Task: estimate the PBE0-D3(BJ)/SMD//B3LYP-D4 result for the aqueous cleavage of the Si-O bond of Si(OSiH3)2(NH2)-OSiH3 (a cluster model of silicon oxynitride) by H3PO4 (3 further explicit waters, etchant at 1 mol/L, associative path) (remark: this method missed its lab check; the change with temperature is unreliable; probably overstates the barrier, as another protonated group would leave first).
Answer: log10 of the pseudo-first-order Eyring rate constant per bond in s⁻¹ at 80 °C and 1 mol/L etchant 4.7 and log10 of the pseudo-first-order Eyring rate constant per bond in s⁻¹ at 160 °C and 1 mol/L etchant 4.2

Task: estimate the r2SCAN-D4/SMD//B3LYP-D4 result for the cleavage of the Ta–O bond by aqueous Cl⁻ in the TaO(OH)₂-OTaO(OH)₂ cluster model of Ta₂O₅ (extra explicit waters: 3, etchant: 1 M, path: new group binds to the metal first) (remark: this method missed its lab check; the change with temperature is unreliable; the metal has fewer neighbors than in many solids, so may react far more easily than its film; the metal may hold too few waters; ωB97M-V's barriers on metals are below measured ones; forms with a further bridge, which can be much lower, were left out).
Answer: log10 of the pseudo-first-order Eyring rate constant per bond in s⁻¹ at 80 °C and 1 mol/L etchant 3.5

Q: What does ωB97M-V/C-PCM//B3LYP-D4 give for the aqueous cleavage of the Si-N bond of Si(NHSiH3)2(OH)-NHSiH3 (a cluster model of silicon nitride) by water (helped by H2PO4⁻) (3 further explicit waters, etchant at 1 mol/L, associative path) (remark: this method missed its lab check; the change with temperature is unreliable; ωB97M-V's Si-N barriers are far below those from measured etch rates)?
A: The log10 of the pseudo-first-order Eyring rate constant per bond in s⁻¹ at 80 °C and 1 mol/L etchant is -0.9 and the log10 of the pseudo-first-order Eyring rate constant per bond in s⁻¹ at 160 °C and 1 mol/L etchant is -0.2.

Task: estimate the ωB97M-V/C-PCM//B3LYP-D4 result for the aqueous cleavage of the Ge-F bond of Ge(OH)3-F by H2O2 (keeping its O-O bond) (explicit solvation by 3 further H2O, 1 mol dm⁻³ etchant, by an associative mechanism) (remark: this method missed its lab check; the change with temperature is unreliable).
Answer: log10 of the pseudo-first-order Eyring rate constant per bond in s⁻¹ at 80 °C and 1 mol/L etchant 4.1